At the PBEsol on HSE06 bands + SOC level, Sc2InAlN4 [R3m] shows a one-third of the trace of the electron mobility tensor at 300 K of 226.8 cm² V⁻¹ s⁻¹, a basal-plane electron mobility at 300 K of 253.5 cm² V⁻¹ s⁻¹, a 300 K electron mobility along the crystallographic c-axis of 173.3 cm² V⁻¹ s⁻¹, a μ$_h$ (300 K, directional average) of 111.8 cm² V⁻¹ s⁻¹, a hole mobility within the (001) plane at 300 K of 68.72 cm² V⁻¹ s⁻¹ and a c-axis μ$_p$ at 300 K of 197.9 cm² V⁻¹ s⁻¹.

According to GGA-PBEsol, Heusler ScCu$_2$In [Fm$\bar{3}$m] (remark: without LO-TO splitting) has a highest-frequency Γ mode without LO–TO splitting of 237 1/cm.